Computed values

crystal, space group, case, method, remark, highest optical phonon frequency at Γ [1/cm]
Cs3KAu4, Pm-3m, -, PBEsol, without LO-TO splitting, 70
Al5P2As2Sb, "R3m, #160", at 6 GPa, MACE-MPA-0 (machine-learned potential), without LO-TO splitting, 481
MgZn4Te4S, I-4, -, r²SCAN, without LO-TO splitting, 278
silver mercury indium telluride AgHg2InTe4, "I-42m, #121", -, PET-OMat-S+D3(BJ) (machine-learned potential), without LO-TO splitting, 162
Y2Ni2GeSi, P-6m2, on the lattice of La2Ni2GeSi, PET-OMat-S (machine-learned potential), without LO-TO splitting, 285
barium magnesium cadmium germanide Ba2MgCd3Ge4, "C222, #21", -, PET-MAD-S 1.6 (machine-learned potential), without LO-TO splitting, 236
barium copper gold oxide Ba2CuAuO4, "P4/mmm, #123", -3% biaxial strain in the (100) plane, r²SCAN, without LO-TO splitting, 659
lithium tetrathioantimonate, "I-42m, #121", -, r²SCAN, without LO-TO splitting, 380